Formula; Symmetry; System; Theory; Remark; Surface energy per unit area [J/m^2]
tetragonal AlGaSb2(211) surface; I-42d, tetragonal; -; r2SCAN meta-GGA; -; 0.67
monoclinic Ga2Ge2O7(10-1) surface; P21/c, monoclinic; -; r2SCAN meta-GGA; -; 1.12
trigonal La2Ca9O12(01-11) surface; P-3m1, trigonal; -; r2SCAN meta-GGA; -; 0.65
triclinic Ge34Sb5(001) surface; P-1, triclinic; -; r2SCAN+rVV10; -; 0.57
Li2PtGa; F-43m; (210) surface; r2SCAN meta-GGA; -; 1.09
Ba3Ge(PF6)8; C2; (110) surface; r2SCAN+rVV10; perhaps lowered by a distortion; 0.13
Ti6NbV7S26; P-3; (0001) surface; r2SCAN meta-GGA; -; 0.22
cubic SnAl12Sr8O24(211) surface; Pm-3m, cubic; -; r2SCAN meta-GGA; -; 1.07
hexagonal Ni6GeP2(10-12) surface; P-62c, hexagonal; non-spin-polarized; DFT-LDA; -; 1.61
ZrAl2Si; I4/mmm; (112) surface; r2SCAN meta-GGA; -; 1.23
CsCdZn3Ga3Al2Te3Se9; P1; (010) surface; r2SCAN+rVV10; may be polar; 0.72
NiAs-type IrSb(10-10) surface; -; -; r2SCAN meta-GGA; -; 0.97